According to r2SCAN meta-GGA, calcite LuBO3 [R-3c] (temperature: 100) has a lattice contribution to the c-axis thermal conductivity at 100 K from Boltzmann transport theory at the r2SCAN level of 38.86 W/m-K.